Calculated properties

## RbZnP in P63/mmc, (11-20) surface, 10.1 Å film
DFT-LDA results
calculated smallest direct gap: 0.896 eV

## Zr3CoNi2Al3 in P-62m, (10-10) surface, 11.7 Å film
MS-B86bl results
WF: 3.6 eV